initially bare Ge(100), with buckled dimers (p(2×2)), after adsorbing 4.7 Cl per nm², removal of one surface atom as GeCl(g), 1.28 nm² cell by rev-vdW-DF2//r2SCAN+rVV10 (remark: not checked against measurements; an upper bound) -> removal energy at the easiest site found, with any ligands taken from the surface 3.92 eV